First-principles data

Mg diffusion along the coincidence interface of Mo(001) with TiN(001), 8:9 surface unit cells, twist angle 45°, in-plane strain in TiN of -0.7% and -0.7% / DFT (PBEsol) (remark: the same calculation in r2SCAN missed its lab check; an idealized interface) / migration energy of the substitutional magnesium–molybdenum vacancy complex along [010]: 1.80 eV / migration energy of the substitutional magnesium–molybdenum vacancy complex along [1̄00]: 1.80 eV / Em^[010] (Mg interstitial/interstitialcy): 1.88 eV / Em^[1̄00] (Mg interstitial/interstitialcy): 1.88 eV